Calculated properties

When hexagonal Be(0001)/cubic HfN(100), coincidence cell 2 is calculated with r2SCAN+rVV10, the W_sep is 2.68 J m⁻², the minimum atom–atom distance between film and substrate is 1.82 Å and the ΔΦ (Be relative to HfN) is 3.27 eV.
When tetragonal CuAl2(101)/hexagonal MoSe2(0001) is calculated with r2SCAN+rVV10, the minimum atom–atom distance between film and substrate is 2.55 Å and the interface dipole Δ is 0.154 eV.
We ran dielectric-dependent PBE0 on amorphous Sr0.6Y0.4O1.2 on GaN (remark: a learned potential made the glass) and found that its computed band-gap energy of the gate insulator is 4.92 eV.
In the lab, Pd on ZnS shows a Schottky barrier for electrons of 1.87 eV (300 K, n-type; average where reported values spread). When Fm-3m Pd(100) on F-43m ZnS(100), fit 2 is calculated with r2SCAN+rVV10 with HSE06 band edges (remark: this method failed a lab check: a barrier's change between two metals on one substrate), the barrier height ΦBn is 1.83 eV and the barrier height ΦBp is 1.58 eV.
When trigonal Ho2O2Se(01-11)/trigonal SrMg2Sb2(10-11) is calculated with r2SCAN+rVV10, the W_sep is 0.676 J m⁻², the minimum atom–atom distance between film and substrate is 1.98 Å and the interface dipole Δ is 0.109 eV.
When perovskite ScYO3 is calculated with DFT (r2SCAN), the bulk modulus K is 178 GPa.
When GaTa on amorphous HfO2 is calculated with r2SCAN with HSE06 band edges (remark: a learned potential made the glass; doubtful), the barrier height ΦBp is 4.00 eV.
When face-centered cubic Ag(111)/cubic Li2Se(111) is calculated with r2SCAN+rVV10, the minimum atom–atom distance between film and substrate is 2.68 Å and the interface dipole Δ is 1.52 eV.